We ran PBEsol on HSE06 geometries on the Zn_Hf defect in ordered Hf₀.₅Zr₀.₅O₂ (Pc) (polar orthorhombic phase, Hf and Zr in alternate (001) planes, charge -1, spin 1/2, about C1 symmetry, nucleus: Hf with 7 O at 2.02 to 2.26 Å, 2.26 Å from the atom with the most spin) (remark: this charge is never the stable one) and found that its Voronoi spin population of the atom is -0.008 electrons.
We ran ωB97M-V//r2SCAN+rVV10 on W(NtBu)2(NMe2)2 adsorbed on fluorinated bixbyite In2O3(111), with 3.4 bridging F per nm² (undissociated, 0.56 molecules/nm²) (remark: not checked against measurements; a bond of the surface opens) and found that its adsorption energy, defined as E(adsorbate/surface) − E(surface) − E(free adsorbate) is -2.59 eV.
We ran rev-vdW-DF2 on r2SCAN+rVV10 geometries on the reaction Ta-O + H2S → Ta-SH + H-O of one molecule with one Ta-O bond in vitreous Ta₂O₅ (scissile bond of 1.94 Å chosen to give a low-energy product, attacked Ta center 6-fold coordinated by O, departing O 2-fold by Ta with a bond angle of 133°) (remark: not checked against measurements; a learned potential made the glass; other bonds change too; the search is unsure in glasses with a metal) and found that its pre-reactive complex energy relative to the separated reactants (free molecule and empty glass) is 0.21 eV.
When a single Re adatom on hydroxylated α-Al2O3(0001), with 15.3 bridging OH per nm² (unreacted with the surface) is calculated with GGA-PBEsol (remark: the same calculation in r2SCAN+rVV10 missed its lab check), the adatom binding energy E_b, free-atom reference (positive = bound) is 0.67 eV.
We ran ωB97X-D3(BJ) on the ligand redistribution WBr₅(g) + Al(C₂H₅)₃(g) → W(C₂H₅)Br₄(g) + Al(C₂H₅)₂Br(g) and found that its r(W–Br) of the reacting bond in the first reactant is 2.39 Å, its W–Br Mayer bond order in the first reactant (reacting bond) is 1.20, its W partial charge in the first reactant (Hirshfeld scheme) is 0.39 e, its Al–C bond length (reacting bond, second reactant) is 1.96 Å, its Mayer bond order in reactant 2 of the Al–C bond involved in the reaction is 1.03 and its Hirshfeld (stockholder) charge of aluminum in the second reactant is 0.57 e.
When the removal of one surface atom as H2O(g) on tetragonal SrTiO₃(001) surface with TiO₂ termination, bare to begin with, plus 7.4 adsorbed HF per nm² (1.21 nm² slab cell) is calculated with rev-vdW-DF2//r2SCAN+rVV10 (remark: not checked against measurements; a rebuilt layer, which a real surface needn't reach; an upper bound), the removal energy at the easiest site found, with any ligands taken from the surface is 0.77 eV.
We ran r2SCAN+rVV10 on the band of the antisymmetric C-H stretch of CH3 bonded to Si (2 modes per cell) at the reacting site after the step SiH3CH3(g) → SiH2CH3* + H* (at an adatom and the nearest rest atom (bare Si and bare Si)) on clean Si(111)-(2×2) adatom surface (1.5 nm² per periodic cell) (remark: not checked against measurements; the product may have lower forms) and found that its IR intensity per cell with the field normal to the surface is 1.4 km/mol.
When vanadium (V, which isn't a vacancy) on Si's site in beta-Si3N4 (P63/m) (charge -2, spin 3/2, about Cs symmetry, nucleus: Si with 4 N at 1.64 to 1.75 Å, 3.14 Å from the atom with the most spin) is calculated with HSE (remark: the isotropic part lacks core polarization), the isotropic ²⁹Si hyperfine parameter A_iso is -6.55 MHz and the silicon-29 dipolar hyperfine coupling constant (A∥ − A_iso)/2 is 0.48 MHz.
We ran HSE06 (partly with r2SCAN force constants) + T-matrix and Boltzmann transport on the Mo_Ga defect in beta-Ga₂O₃ (C2/m) (tetrahedral Ga site, charge state +1, 2 unpaired electrons, free-carrier scattering excluded, 1×10²⁰ cm⁻³ defects, direction-averaged) (remark: the same calculation in r2SCAN missed its lab check on dopants that give free carriers; the defect's scattering is probably a little low; leaves out scattering by the defect's spin or reorientation) and found that its lattice thermal conductivity κ_L at 200 K is 17.3 W/m-K, its lattice thermal conductivity κ_L at 400 K is 9.04 W/m-K and its lattice thermal conductivity κ_L at 600 K is 6.32 W/m-K.
We ran rev-vdW-DF2 on the reaction Ru(cymene)(tmm)* → Ru(cyclo[C(C(CH3)2)CHCHC(CH3)CHCH])(tmm)* + H* on Ru(0001) precovered with 10.1 H per nm² (1.59 nm² cell, cymene: p-cymene, tmm: trimethylenemethane) (remark: this method missed its lab check on clean surfaces' barriers; the search may have missed a lower arrangement of the layer) and found that its activation barrier relative to the adsorbed reactant is 0.19 eV and its coverage-induced shift of the transition-state energy from its clean-surface value, both relative to the gas phase is 0.44 eV.
We ran harmonic transition-state theory on r2SCAN+rVV10//rev-vdW-DF2 on the SiCl₄* → SiCl₃* + Cl* step on TaSi₂(10-12) with Si termination and 7.9 Cl per nm² preadsorbed (slab cell with a surface area of 1.53 nm²) (remark: the same calculation in rev-vdW-DF2 missed its lab check on clean surfaces' barriers; the surface itself rearranges; the layer rearranges into a lower form than its reference; the layer has a lower arrangement that the search missed; the barrier may be too high, as the path starts above the reactants' lowest state; counts from the reactant's rearranged layer; the top may be too high, as its layer is in a higher form than the reactant's; may include a further rebuilding of the surface; DFT didn't follow the whole path; may be too fast, as any rise to the separated fragments isn't counted) and found that its log10 of the forward rate constant in s⁻¹ at 200 °C is -14.7, its log10 of the forward rate constant in s⁻¹ at 300 °C is -10.1 and its log10 of the forward rate constant in s⁻¹ at 400 °C is -6.9.
We ran rev-vdW-DF2//r2SCAN+rVV10 on the reaction Ba* + 2 F* + 2 CH4(g) → Ba vacancy + Ba(CH3)2(g) + 2 HF(g) at a top Ba atom (originally bonded to 7 F) on BaF2(111) (1.48 nm² cell) (remark: r2SCAN+rVV10 missed its lab check on which materials etch) and found that its overall reaction energy per atom removed is 11.19 eV.
We ran B3LYP-D4/C-PCM on the transition state in the aqueous oxidation of the Ge-Ge bond of Ge(GeH3)2(OH)-GeH3 (a cluster model of germanium) by H2SO5 (3 further explicit waters, etchant at 1 mol/L, its parts already together, one-step oxidation; at this point: 2 Ge-O bonds form, Ge-Ge breaks, O-O breaks and H transfer) and found that its Ge–Ge_LG distance (LG: leaving group) is 2.574 Å, its modulus of the imaginary frequency ω_i is 520 1/cm, its length of the partially formed Ge-O bond is 2.368 Å and its entering group–reaction centre–leaving group angle is 61 °.
When a shorted capacitor of polar (Pca21) HfO2 (111) between Ru(0001) electrodes (6 cation planes thick, hcp Ru strained to fit the film, abrupt single-domain model, polarization counted from cubic fluorite, with 1/2 O removed and 1/2 F added for each outermost cation at its top interface, polarized away from the top interface) is calculated with LDA on r2SCAN+rVV10 geometries (remark: not checked against measurements), the Δ(E_CBM − E_F) at the top interface relative to the stoichiometric termination is -0.24 eV.
We ran PBEsol on r2SCAN+rVV10 geometries on an orthorhombic (Pca2_1) Hf₀.₅Zr₀.₅O₂(001) ferroelectric capacitor with Ti-terminated TiN(111) electrodes at zero bias (8 cation planes thick, ordered alloy, rock-salt TiN strained to fit the film, abrupt single-domain model, polarization counted from cubic fluorite, with V in place of all the outermost cations and 1/2 O added for each outermost cation at its top interface, polarized away from the top interface) (remark: the same calculation in HSE06 missed its lab check; some inner layers became distorted; sensitive to spin) and found that its conduction-band offset from the electrode Fermi level (P away from the interface) is 1.90 eV, its electron barrier Φ_e at the interface with positive bound polarization charge is 0.45 eV, its hole injection barrier at the electrode from which the polarization points away is 2.15 eV and its Schottky barrier for holes Φ_Bp (P toward the contact) is 3.60 eV.
We ran r²SCAN on SnS-type Ge₂SSe monolayer, GeS side up and GeSe side down (zero-polarization structure, full cell relaxation) (remark: not checked against measurements; the gap closes away from the polar form, so it's sensitive to the k-mesh) and found that its energy measured from that of the polar phase is 251.48 meV per 4-atom cell.